DFT results

Formula & Space group & System & Functional & Remark & Result \\
\hline
wurtzite GaN in which Mg replaces 6.25% of the cations and 2.08% of the N sites are left vacant for charge compensation & - & zero stress, one Ga$_{45}$Mg$_3$N$_{47}$ special quasirandom structure (SQS), single-domain & DFT-r2SCAN & the same calculation in r2SCAN+rVV10 missed its lab check & d33 3.0 pm/V; d31 -1.6 pm/V; d15 -3.3 pm/V; effective thin-film piezoelectric constant d33,f, clamped in plane, along c 2.22 pm/V \\
amorphous In-Ga oxide (In:Ga = 1:1) & - & In atom (neighbours O at 2.09, 2.18, 2.19, 2.21, 2.22 and 2.42 Å; nearest metal Ga at 3.15 Å; 4.11 Å from the defect) at an O vacancy holding one H (charge 0; as H on metal; the missing O was bonded to 2 In and 1 Ga; nearest metals Ga at 1.8 Å, In at 2.3 Å, In at 2.6 Å, In at 3.7 Å and In at 3.7 Å) & DFT-r2SCAN & not checked against measurements; a learned potential made the glass; it may ionize in a larger cell; this method's Ga and In couplings were 30 to 70% too small in two measured radicals; the isotropic part lacks core polarization; this form is never the stable one in HSE06 & Fermi contact term for ¹¹⁵In 158 MHz; A$_{min}$(¹¹⁵In) (hyperfine principal value of smallest magnitude) 155 MHz; middle eigenvalue of the In-115 hyperfine matrix (ordered by magnitude) 156 MHz; principal value of A(¹¹⁵In) with the largest magnitude 162 MHz \\
HfCl$_2$(NCO)⁺ formation from gas-phase HfCl$_3$(NCO) (e⁻ + HfCl$_3$(NCO) → HfCl$_2$(NCO)⁺ + Cl + 2e⁻) & - & - & PBE0-D3(BJ)//ωB97X-D3(BJ) & not checked against measurements & reaction threshold energy from thermochemistry at 0 K 12.76 eV \\
Ge & - & Al-F pair (Al$_{\mathrm{Ge}}$–F$_{\mathrm{i}}$), 0 charge state, lattice parameters fixed at experimental values & DFT-r2SCAN & - & QTAIM charge of a single Ge atom 2.6 Å away from the defect centre -0.51 e; net Bader charge of one germanium atom located 2.7 Å from the center of the defect, for the lower-valued of 2 kinds of site there -0.53 e; Bader charge on a single Ge atom at 2.7 Å from the defect centre, the higher of 2 distinct values there 0.40 e; QTAIM charge of a single Ge atom 2.8 Å away from the defect centre -0.53 e; 2-atom average of the Ge net atomic charge (Bader) at 3.8 Å from the defect center -0.01 e; 3-atom average of the Ge net atomic charge (Bader) at 3.9 Å from the defect center 0.00 e \\
S segregated at the Σ9 (114)[1$\bar{1}$0] symmetric tilt grain boundary in fcc Cu & - & one Cu atom replaced by solute per 1.08 nm² of GB, 2.1 Å from the boundary plane & DFT-r2SCAN & this method missed its lab check & E$_{seg}$ relative to a substitutional site in bulk Cu (negative if bound) -0.27 eV \\
amorphous HfO$_2$ with 6.7 OH/nm² & - & reaction O-H* + Ru(EtCp)2 → O-Ru(EtCp)* + EtCpH (Ru(EtCp)2 = bis(ethylcyclopentadienyl)ruthenium) at a full inhibitor layer of (dimethylamino)trimethylsilane (bound by SiMe3(NMe2) + H* → SiC3H9* + C2H7N; 2.5 per nm²), 1.19 nm² supercell, gas pressure 10 Pa & transition-state theory on HSE06-D3(BJ)//r2SCAN+rVV10 & not checked against measurements; an unconfirmed saddle; one patch of a glass that a learned potential made; with estimated vibrations & Arrhenius activation energy for reaction from the adsorbed state (250 °C) 3.34 eV; base-10 logarithm of the unimolecular rate constant from the adsorbed state in s⁻¹ at 250 °C -19.7; log10 of the reaction probability per surface collision at 250 °C -29.3 \\
OH-for-Se substitution in a free-standing octahedral (1T) HfSe$_2$ monolayer & - & - & rev-vdW-DF2 & depends on the cell's size; one charge is never the lowest in HSE06 (negative U); such values missed their lab check & acceptor ionization energy (0/1-) 0.66 eV; (0/1-) defect level below the bottom of the conduction band -0.09 eV; defect level ε(0/-1) with respect to the vacuum level -5.03 eV \\
β-Si$_3$N$_4$(0001) surface terminated with 6.0 OH nm⁻² and 6.0 NH nm⁻² & - & reaction Ru(tmm)(CO)3 → Ru(tmm)(CO)2* + CO (Ru(tmm)(CO)3 = tricarbonyl(trimethylenemethane)ruthenium) at a full inhibitor layer of (dimethylamino)trimethylsilane (bound by SiMe3(NMe2) + H* → SiC3H9* + C2H7N; 2.0 per nm²), 1.50 nm² supercell & rev-vdW-DF2//r2SCAN+rVV10 & not checked against measurements; a higher saddle may lie on the way; an unconfirmed saddle; the slab has a lower form & E$_{TS}$ relative to the separated reactants 2.81 eV; energy barrier with respect to the adsorbed state 3.17 eV; increase in TS energy caused by the inhibitor, relative to the uninhibited surface, each at its best site 1.58 eV \\
fragmentation of a C6 chain adsorbed on Al-terminated Al$_3$Ti(110) into 2 surface-bound CCC species & - & chain-C6: a chain of bare carbon atoms & RPBE//rev-vdW-DF2 & the surface itself rearranges & E$_a$ from the adsorbed reactant 0.34 eV \\
an isolated pair of neutral Ru and Os atoms & - & lowest electronic state found, relative to the separate atoms & scalar-relativistic MP2 & not checked against measurements; lacks spin-orbit coupling, which matters here; far from CCSD(T), as second order isn't enough & interaction energy at a separation of 1.5 Å 11.34 eV; interaction energy at a separation of 1.6 Å 3.319 eV; interaction energy at a separation of 1.8 Å -4.312 eV; interaction energy at a separation of 2 Å -6.594 eV \\
isolated system of one neutral strontium atom and one neutral molybdenum atom & - & state: lowest found, ratio: interaction energy / unscreened nuclear repulsion energy & scalar-relativistic r2SCAN & not checked against measurements & interatomic screening function at 0.3 Å separation 0.128; interatomic screening function at 0.4 Å separation 0.0810; interatomic screening function at 0.45 Å separation 0.0653; interatomic screening function at 0.5 Å separation 0.0518; interatomic screening function at 0.6 Å separation 0.0342; interatomic screening function at 0.7 Å separation 0.0239 \\
CoSi & P213 & Ge on Si's site & r2SCAN + defect scattering theory & not checked against measurements; only the initial slope, as a whole at.% may add far less & residual resistivity per atomic percent in the dilute limit 4.24 μΩ cm per at.% \\